Calculated properties

Compound & Symmetry & System & Functional & Result \\
\hline
CuPt-ordered InAlP2 & R3m & (11-20) surface, 6.0 Å film & PW91 & electron affinity 4.8 eV \\
MgZnSSe & P3m1 & Fe substituting for Zn (site 3 of 4), 25% Fe & PBE & lattice constant a 4.031 Å; lattice constant c 26.47 Å; mean distance from the doped site to its 4 nearest neighbours 2.438 Å; change in volume per atom -0.370 % \\